compound; symmetry; case; functional; result
Al6TiW; C2/m; -; MACE-MPA-0 (machine-learned potential); "isotropic shear modulus μ (Hill approximation) 95.07 GPa; VRH Young's modulus 234.8 GPa; polycrystalline Poisson's ratio ν (Hill average) 0.235; longitudinal sound velocity vl (polycrystalline) 7.074 km/s; shear sound speed (polycrystalline) 4.163 km/s; Debye temperature ΘD from the average sound velocity 558.3 K"
Cs2O4U; I4/mmm; ε_biax = +0.75% in the (001) plane; HSE06; calculated VBM–CBM gap 3.68 eV